Mg4In5Ga (P4/mmm) was studied in DFT-PBEsol, where its minimum optical phonon frequency ω_min at the Γ point (imaginary modes negative) equals 23.42 cm⁻¹.

Within SevenNet-0+D3(BJ) (machine-learned potential), BiInSb2Te6 (Pm) is found to have a minimum optical phonon frequency ω_min at the Γ point (imaginary modes negative) of 33.88 cm⁻¹.

CuZn2Al intermetallic (I4/mmm) was studied in PET-OMAD-S (machine-learned potential), where its minimum optical phonon frequency ω_min at the Γ point (imaginary modes negative) equals 128.3 cm⁻¹.

Within DFT-PBEsol, Pb4O2SBr2 (C2/m) is found to have a minimum optical phonon frequency ω_min at the Γ point (imaginary modes negative) of 45.81 cm⁻¹.

SrGaBi intermetallic (Pnma) was studied in MACE-MPA-0 (machine-learned potential), where its minimum optical phonon frequency ω_min at the Γ point (imaginary modes negative) equals 28.08 cm⁻¹.

iridium boride (Ir2B3) (P63/mmc) was studied in DFT-PBEsol, where its minimum optical phonon frequency ω_min at the Γ point (imaginary modes negative) equals 76.40 cm⁻¹.

CsRbPb2Bi2 (Imm2) was studied in PET-OMAD-S (machine-learned potential), where its minimum optical phonon frequency ω_min at the Γ point (imaginary modes negative) equals 32.71 cm⁻¹.

hafnium titanium germanide (HfTiGe4) (Amm2) was studied in PET-MAD-S 1.6 (machine-learned potential), where its minimum optical phonon frequency ω_min at the Γ point (imaginary modes negative) equals 91.37 cm⁻¹.

Within DFT-PBEsol, NbNi8 intermetallic (I4/mmm) is found to have a minimum optical phonon frequency ω_min at the Γ point (imaginary modes negative) of 167.1 cm⁻¹.

Within DFT-PBEsol, potassium scandium ruthenium oxide (KScRu2O6) (Imm2) (remark: doubtful) is found to have a minimum optical phonon frequency ω_min at the Γ point (imaginary modes negative) of 94.93 cm⁻¹.

Within EAM (force field), TiTa2W8 intermetallic (C2/m) is found to have a minimum optical phonon frequency ω_min at the Γ point (imaginary modes negative) of 95.43 cm⁻¹.

hafnium zirconium oxide (HfZrO) (P3m1) was studied in DFT-PBEsol, where its minimum optical phonon frequency ω_min at the Γ point (imaginary modes negative) equals 100.7 cm⁻¹.

potassium lithium arsenide (KLi2As) (R-3m) was studied in DFT-PBEsol, where its minimum optical phonon frequency ω_min at the Γ point (imaginary modes negative) equals 64.44 cm⁻¹.

Within DFT-PBEsol, hafnium tantalum gallium carbide (HfTaGaC) (P-3m1) is found to have a minimum optical phonon frequency ω_min at the Γ point (imaginary modes negative) of 58.29 cm⁻¹.

Within DFT-PBEsol, Co2ZnSi (P4/mmm) is found to have a minimum optical phonon frequency ω_min at the Γ point (imaginary modes negative) of 175.4 cm⁻¹.

Within DFT-PBEsol, Cl5 Cs2 F1 Ir1 (I4mm) is found to have a minimum optical phonon frequency ω_min at the Γ point (imaginary modes negative) of 14.88 cm⁻¹.